First-principles data

Formula; System; Functional; Remark; Log10 of the rate constant of crossing the barrier in s⁻¹ (from the adsorbed state, 25 °C); Log10 of the rate constant of crossing the barrier in s⁻¹ (from the adsorbed state, 250 °C); Log10 of the rate constant of crossing the barrier in s⁻¹ (from the adsorbed state, 600 °C)
Si(110), with one H on each top Si atom; etch step (*Si)(*SiH)2SiF + HF(g) + HF(g) → (*Si)(*SiH)SiF2 + *SiH2 + HF(g) (HF breaking the Si-Si chain bond, with a second HF as the proton's relay), 1.25 nm² cell; transition-state theory on r²SCAN+rVV10; "this method missed its lab check on barriers; a lower path may exist"; -19.7; -6.4; 0.6